Computed values

Compound  Space group  Case  Theory  Calculated direct band gap [eV]
SrSc2SnO6  R3  P = 4 GPa  PBEsol  3.432
HfSnGe2O8  Cmmm  -  r2SCAN0  4.889
InAl3PAs3  Pmm2  under uniaxial strain of -1% in the [010] direction  HSE06  2.015
BiSc3Te6  R3m  -  r2SCAN+rVV10  0.982